First-principles data

r2SCAN+rVV10 run on slab of Si(111) whose top-layer atoms are each capped with one H, etch step (*Si)3Si• + C2F6(g) → (*Si)3SiF + CF3(CF2)(g) (the dangling bond taking F from C2F6), 1.15 nm² cell finished: bond length d_Si–F in the product for the bond formed in the reaction = 1.62 Å
r2SCAN+rVV10 run on β-Si₃N₄(0001) surface with 6.0 F atoms and 6.0 NH groups per nm², etch step (*N)2(*NH)SiF + HF(g) + H2O(g) → (*N)(*NH)SiF2 + *NH + H2O(g) (HF breaking the Si-N back bond (to *N), with H2O as the proton's relay), 1.50 nm² cell finished: bond length d_Si–F in the product for the bond formed in the reaction = 1.59 Å, bond length d_N–H in the product for the bond formed in the reaction = 1.01 Å